Simulation summary

Q: What does GGA-PBE give for a two-dimensional structure of GaSe (keeping the GaS lattice)?
A: The electron affinity is 3.6 eV.

Task: estimate the GGA-PBE result for trigonal SrNi₆B₄ (P3̄m1).
Answer: largest spin moment on one atom 0.000 μB

Task: estimate the DFT-LDA result for trigonal Hf₃Nb₃Al₂C₄ (P3̄m1) (+1.5% uniaxial deformation along [0001]).
Answer: density of states within about 0.4 eV of the Fermi level 0.319 states/eV per atom

Task: estimate the PBEsol+D3 result for Ag2CuAl (Cm) (Cm order with 50% unlike pairs).
Answer: density of states within about 0.4 eV of the Fermi level 0.266 states/eV per atom

Q: What does GGA-PBE give for ScInN2 (P3m1)?
A: The volume is 15 Å³/atom.

Task: estimate the GGA-PBE result for tetragonal MnS (I4̄m2) (-2.25% biaxial strain parallel to (001)).
Answer: largest spin moment on one atom 3.988 μB, energy relative to the unstrained cell 3.960 meV/atom and mean in-plane stress, positive in tension -1.332 GPa
In the lab, unstrained MnS (α, Fm-3m) shows an ordered moment of 5 μB (for Mn, low temperature, neutron diffraction).

Task: estimate the GGA-PBE result for rhombohedral La₂NP (R3̄m).
Answer: lowest optical phonon at the zone centre (negative if imaginary) -112.7 cm⁻¹

Q: What does rev-vdW-DF2 give for a two-dimensional structure of BN (biaxial in-plane strain ε = +1%)?
A: The lowest optical phonon at the zone centre (negative if imaginary) is 806.8 cm⁻¹.